Simulation summary

- GeSi₃C₄ (P3m1), In_Si (site 2 of 3), 16.7% In-doped: PBE0 (remark: doubtful) net μ_spin per cell 0.121 μB, highest spin moment of any atom 0.068 μB
- wurtzite AlAs (P63mc), Se substituting for As, 1 in 18: PBE+D3(BJ) (remark: doubtful) net μ_spin per cell 0.000 μB, highest spin moment of any atom 0.000 μB
- NaAgF₂ (Pm), O_F (site 5 of 6), 8.33% O-doped: DFT (LDA) net μ_spin per cell 1 μB, highest spin moment of any atom 0.407 μB
- Sn₃Ge₃N₈ (R-3m), neutral V_Sn, 28-atom supercell: mBJ net μ_spin per cell 4 μB, highest spin moment of any atom 0.589 μB
- h-MgO (P6₃/mmc), neutral V_Mg, 32-atom supercell: PBE+D3(BJ) (remark: doubtful) net μ_spin per cell 2 μB
- Sn₃SiGe₄ (P3m1), Sb_Ge (next to 1 Ge and 3 Si), 6.25% Sb-doped: DFT-PBE (remark: doubtful) net μ_spin per cell 0.000 μB, highest spin moment of any atom 0.000 μB
- rock-salt SnSe (Fm-3m), In_Sn, 1 out of 16: DFT (LDA) (remark: doubtful) net μ_spin per cell 0.012 μB, highest spin moment of any atom 0.002 μB
- MnBi₂Te₄, Ge_Mn in a sheet, 1 out of 4: DFT (LDA) net μ_spin per cell 15 μB, highest spin moment of any atom 4.272 μB